DFT results

With RPBE, we obtain for a He_{i} center in Co in #194 (FM order, additional low-lying site, 4 Co around He, nearest perfect-crystal Co site 1.39 Å away) a lowest of the three local vibrational mode energies of He (host atoms fixed) of 51 meV, an intermediate ħω of the three localized He modes in a rigid host lattice of 51 meV and an energy of the highest of the three local vibrational modes of He in a frozen host lattice of 73 meV.

With hybrid DFT (HSE06), we obtain for a Rh_{i} center in β-Si3N4 (charge +2, spin 1/2, about Ci symmetry, nucleus: Si with 4 N at 1.70 to 1.78 Å, 2.81 Å from the atom with the most spin, mean of 2 alike) a net spin within the atom's Voronoi cell of 0.000 electrons.

Calculations on an O vacancy in amorphous In-Ga oxide (In:Ga = 1:5) (mean over sites) with r2SCAN + transition-state theory (remark: a learned potential made the glass; not checked against measurements; leaves out hops that are too fast for the theory, which lowers the mean) yield a log10 k_hop(100 °C) in s⁻¹, minimum-Em vacancy jump, vacancy charge +2 of 2.9, a log10 k_hop(250 °C) in s⁻¹, minimum-Em vacancy jump, vacancy charge +2 of 5.7 and a log10 k_hop(400 °C) in s⁻¹, minimum-Em vacancy jump, vacancy charge +2 of 7.3.

Calculations on trisilylamine adsorbed on fluorinated rutile TiO2(110), with 5.2 terminal F and 5.2 bridging F per nm² (coverage 0.87 × 10¹⁴ cm⁻², molecular state) with r2SCAN+rVV10 (remark: the gap nearly closes, so it's sensitive to the cell and method; the surface is metastable, as it has a lower form; at best metastable, as a reacted form is lower in r2SCAN+rVV10) yield a Bader net charge on the adsorbed molecule or its fragments of 0.10 e and a vacuum-level change caused by the adsorbate of -0.16 eV.